{"formula": "SiO2 on Si(001) (model 4)", "case": "O atom (bonded to 2 Si at 1.60 Å with an angle of 148°; 3.4 Å from the defect's centre; 6.6 Å into the amorphous SiO2 from the interface) at a Si dangling bond (backed by three O) (charge 0; spin moment 1 μB; 3.3 Å into the amorphous SiO2 from the interface) in a stack", "xc": "HSE06 hybrid DFT", "remark": "one small model of the interface", "O IAO charge (ground state) [e]": -0.93}
{"formula": "HfSiO4/Si(001) interface", "case": "O atom (bonded to 2 Si at 1.70 to 1.72 Å and 1 Hf at 2.47 Å; 0.2 Å into the amorphous HfSiO4 from the interface) in a stack", "xc": "HSE06 hybrid DFT", "remark": "one small model of the interface", "O IAO charge (ground state) [e]": -0.87}